Calculated properties

Within DD-r2SCAN, Ru_Si in 4H-SiC (lowest-energy configuration for each charge state) (remark: not checked against measurements) is found to have a lowest principal value of the elastic dipole (positive if it expands the crystal) (charge +1, Fermi level at the valence band top) of 3.6 eV, a middle principal value of the elastic dipole (positive if it expands the crystal) (charge +1, Fermi level at the valence band top) of 7.3 eV and a highest principal value of the elastic dipole (positive if it expands the crystal) (charge +1, Fermi level at the valence band top) of 8.7 eV.
the 4-formula-unit SrTiO3 perovskite supercell with 1 Hf substituted for Ti (fully strained (001) epi film on SrMoO3, SG P1, pc axes a ≤ b) was studied in r2SCAN+rVV10 (remark: not checked against measurements; for one orientation of the dopants; from finite fields, so perhaps 2-3% low), where its optical permittivity along a equals 4.96, its optical permittivity along b equals 4.96 and its optical permittivity along c equals 4.93.
dissociation of adsorbed SiI3OC(CH3)(CHC(CH3)(O)) into adsorbed acetylacetonate (acac) and adsorbed SiI3 on the Ni/Si-terminated (111) surface of NiSi (acac: acetylacetonate) was studied in harmonic transition-state theory on RPBE//rev-vdW-DF2 (remark: a lower, chelated state may have been missed; only an estimate, as no saddle converged), where its log10 of the forward rate constant in s⁻¹ (200 °C) equals 5.2, its log10 of the forward rate constant in s⁻¹ (300 °C) equals 6.5 and its log10 of the forward rate constant in s⁻¹ (400 °C) equals 7.5.
neutral aqueous hydrolysis of Si(NH2)3–NHBH2 (a cluster mimicking SiBN) at the Si–N bond (neat H₂O, associative path, 3 added explicit H₂O) was studied in DLPNO-CCSD(T)/CBS//B3LYP-D4 plus ωB97M-V/SMD solvation (remark: this method missed its lab check; probably overstates the barrier, as another protonated group would leave first; ωB97M-V's Si-N barriers are far below those from measured etch rates), where its Gibbs energy barrier at 25 °C (largest rise from the reactants or any minimum reached first, even off the path) equals 103.8 kJ/mol and its log10 of the Eyring rate per bond in s⁻¹ (25 °C, in pure water) equals -5.4.
Within LAK, orthorhombic W2CoB2 (space group Immm) (remark: not checked against measurements) is found to have a Fermi surface area summed over both spins of 29.4 Å⁻², a mean Fermi velocity of 4.36 ×10⁵ m/s and a density of states at the Fermi level of 0.484 states/(eV atom).
Within LAK + Boltzmann transport with a constant relaxation time, NaAuIn2 (space group Cmcm) (r2SCAN structure, axes a < c < b) (remark: the same calculation in r2SCAN missed its lab check on Hall coefficients for a constant mean free path; the mean Hall coefficient's sign depends on the scattering that is assumed) is found to have an ordinary weak-field Hall coefficient at 295 K (negative if electron-like) (field along a) of -4.25 ×10⁻¹⁰ m³/C, an ordinary weak-field Hall coefficient at 295 K (negative if electron-like) (field along b) of -0.597 ×10⁻¹⁰ m³/C, an ordinary weak-field Hall coefficient at 295 K (negative if electron-like) (field along c) of 2.27 ×10⁻¹⁰ m³/C and an ordinary weak-field Hall coefficient at 295 K (negative if electron-like) (averaged over directions) of -0.862 ×10⁻¹⁰ m³/C.
Within transition-state theory on optB88-vdW//r2SCAN+rVV10, the reaction [C2H5O]* + Mo(NtBu)2(NMe2)2 → NMe2* + [C2H5O]Mo(NtBu)2(NMe2) (Mo(NtBu)2(NMe2)2 = bis(tert-butylimido)bis(dimethylamido)molybdenum) at a full inhibitor layer of ethanol (bound by EtOH → C2H5O* + ½ H2; 6.7 per nm²), less one molecule per cell, on clean (100) surface of TiN (10 Pa gas pressure, 1.78 nm² cell) (remark: not checked against measurements; from a constrained structure, not a true saddle; with estimated vibrations) is found to have a log10 of the rate constant of the reaction from the adsorbed state in s⁻¹ (250 °C) of -17.5.
B interstitial solute at the Sigma 3 (111) symmetric tilt grain boundary with [1-10] tilt axis in CsCl-type NiAl (one solute per 0.57 nm² of boundary area) was studied in DFT-PBEsol (remark: not checked against measurements), where its Rice-Wang change in the work of separation per solute atom (negative if embrittling) (solute at its most stable site on either fracture surface) equals -1.08 eV.
Within HSE06+D3(BJ)//r2SCAN+rVV10, a cluster of 2 copper atoms on the (101) face of α-cristobalite SiO2 bearing 4.9 silicon-bound CH3 groups per square nanometer (most stable structure located, not reacted with the substrate) (remark: the same calculation in r2SCAN+rVV10 missed its lab check) is found to have a binding energy per atom against isolated adatoms (positive if bound) of 1.12 eV, an energy to detach one atom as an isolated adatom of 2.24 eV and a binding energy per atom against free atoms (positive if bound) of 1.36 eV.
the gas-phase reaction Fe(hfac)2 → Fe(hfac) + hfac (hfac: hexafluoroacetylacetonato) was studied in a collision-limit estimate on r2SCAN-D4//PBE0-D3(BJ) (remark: not checked against measurements; a ground state's spin is unsure), where its log10 of an upper bound on the high-pressure rate constant in s⁻¹ (200 °C) equals -35.2, its log10 of an upper bound on the high-pressure rate constant in s⁻¹ (300 °C) equals -25.3 and its log10 of an upper bound on the high-pressure rate constant in s⁻¹ (400 °C) equals -18.3.
the aqueous cleavage of the Si-Si bond of SiF-Si under the dimer of a nine-atom cage cut from Si(100) and capped with H (a cluster model of silicon) by OH⁻ (3 further explicit waters, etchant at 1 mol/L, associative path) was studied in ωB97M-V/SMD//B3LYP-D4 (remark: this method missed its lab check), where its electronic energy of the product complex relative to the separated reactants equals -175.0 kJ/mol.
The recoil ejection of H from the surface of Si0.5Ge0.5(100), with OH on each dimer's Si and H on its Ge, on alternate sides of the row (momentum imparted along the outward normal to the topmost atom, H, held to the surface by 1 H-O bond, 1.22 nm² surface cell at 0 K) was studied in r2SCAN molecular dynamics (remark: not checked against measurements), where its outward kinetic energy left to the H once it has escaped (estimated after a recoil of 5.239 eV) equals 0.13 eV and its outward kinetic energy left to the H once it has escaped (estimated after a recoil of 6.508 eV) equals 1.63 eV.
Bis(ethylcyclopentadienyl)ruthenium adsorbed on a full inhibitor layer of 3-hexyne (bound by hexyne → C6H9* + ½ H2; 3.2 per nm²) on bare Ru(0001) (1.57 nm² cell, gas at 10 Pa) was studied in transition-state theory on rev-vdW-DF2//r2SCAN+rVV10 (remark: not checked against measurements; with estimated vibrations), where its log10 of the equilibrium fractional coverage by the intact molecule, ignoring reactions (250 °C) equals -8.8.
Within hybrid DFT (HSE06), As_Mg in rutile MgF2 (remark: this charge state isn't settled) is found to have a distance from the As atom to its nearest neighbour, F (charge -1) of 2.11 Å, a displacement of the As atom from the lattice site (charge -1) of 0.02 Å, a distance from the As atom to its nearest neighbour, F (charge -2) of 1.97 Å, a displacement of the As atom from the lattice site (charge -2) of 1.08 Å, a distance from the As atom to its nearest neighbour, F (charge -3) of 1.97 Å and a displacement of the As atom from the lattice site (charge -3) of 1.23 Å.
An O atom (bonded to 2 Ga and 1 Zn at 1.85 to 1.91 Å) in underdense amorphous InGaZnO4 of density 4.75 g/cm³ (quenched sample no. 6, free of defects) was studied in LAK on r2SCAN geometries (remark: such values missed their lab check; a learned potential made the glass), where its quadrupole coupling C_Q of ¹⁷O equals 5.54 MHz.
Within DFT (r2SCAN), an excess Si atom in non-crystalline WN (relaxed from the largest voids, site-averaged) (remark: this method missed its lab check; a learned potential made the glass; single hops understate the barrier to diffusion) is found to have a barrier of the easiest single hop of 1.78 eV and a solution energy at the easiest hop's saddle (against bulk Si) of 1.70 eV.
The (N_O–N_O) defect complex in m-HfO2 (charge -1, spin 1/2, on the O site with 4 Hf at a mean 2.20 Å and the O site with 4 Hf at a mean 2.20 Å, about Ci symmetry, nucleus: Hf with 6 O at 2.04 to 2.26 Å and 1 N at 2.17 Å, 2.17 Å from the atom with the most spin, mean of 2 alike) was studied in PBEsol on HSE06 geometries (remark: this charge is never the stable one), where its net spin on the atom (in its Voronoi cell) equals 0.011 electrons.
F at the coherent Σ3 (112)[1-10] twin STGB of Mo (bcc) (interstitial solute, 2.74×10¹⁴ atoms/cm²) was studied in DFT (r2SCAN), where its shortest F-Mo distance equals 2.08 Å, its Bader charge of the F solute equals -0.84 e and its expansion normal to the boundary, relative to the clean one equals 0.18 Å.
Within PW6B95-D3(BJ)//ωB97X-D3(BJ), the gas-phase abstraction Ru(CH2CHCHCH2)(PhEt) + Cl → Ru(cyclo[C(CHCH3)CHCHCHCHCH])(CH2CHCHCH2) + HCl (PhEt: ethylbenzene) (remark: the same calculation in ωB97M-V missed its lab check on activation energies) is found to have an activation enthalpy at 298 K (from separated reactants, doublet path) of -59.7 kJ/mol.
the reaction Mo((CH3)3CNH2)((CH3)3CN)N* → Mo((CH3)3CN)N* + (CH3)3CNH2* on Mo/N-terminated β-Mo2N(001) was studied in harmonic transition-state theory on optB88-vdW//rev-vdW-DF2 (remark: the same calculation in rev-vdW-DF2 missed its lab check on barriers; the program warned about an electronic state), where its log10 of the backward rate constant in s⁻¹ (300 °C, per site at unit coverages) equals 5.1.
A surface O atom (bonded to H and 2 Al, and to Zn of the adsorbate; donating 2 H bonds to O; level with the adsorbate-free surface's top heavy atom; one of 2 alike) beside intact adsorbed ZnCl2 on hydroxylated (0001) surface of α-Al2O3 with a bridging OH density of 15.3 nm⁻² (coverage = 0.73/nm2) was studied in r2SCAN+rVV10, where its bond length O-H equals 0.99 Å, its shortest bond length O-Al equals 1.87 Å, its longest bond length O-Al equals 2.00 Å, its bond length O-Zn (to the adsorbate) equals 2.06 Å and its shortest hydrogen-bond length from H to its acceptor (donated to O) equals 1.93 Å.
Within DFT (r2SCAN), W (space group Im-3m) (in tension along [111], other stresses relaxed) is found to have a distance between the W-W neighbours that the load stretches most (at 27.5% tensile strain) of 3.497 Å and a distance between the W-W neighbours that the load stretches most (at 30% tensile strain) of 3.565 Å.
Within RPBE//r2SCAN+rVV10, the reaction GeH3* → GeH2* + H* (decomposition of an adsorbed fragment; the group's H moves to a surface Si atom that is three or more bonds from its site, and its Ge atom bonds to a surface Si atom that is two bonds from its site) at the two atoms of one dimer (Si-GeH3 and Si-H) on otherwise clean silicon (001)-(2×1) surface (2.36 nm² supercell) (remark: r2SCAN+rVV10 missed its lab check on barriers; a lower path may exist; its electronic state is in doubt; the path was followed in a higher electronic state) is found to have an activation barrier of 0.91 eV and a reverse barrier of 1.35 eV.
Within r2SCAN+rVV10, a full inhibitor layer of pyrrole (bound by pyrrole → C4H4N* + H*, opening a bond of the surface) on amorphous Si3N4 with 4.3 NH2 and 4.3 NH per nm² (1.16 nm² cell, 1.7 molecules per nm²) (remark: one more molecule would fit; one patch of a glass that a learned potential made; sensitive to the site; the slab has a lower form; this layer may not form) is found to have a mean length of the N-Si bonds to the surface of 1.76 Å, a mean Bader charge of a molecule's largest adsorbed fragment of -0.83 e and a change in the cell's dipole moment from the uninhibited surface (positive if its positive end points outward) of -0.35 e Å.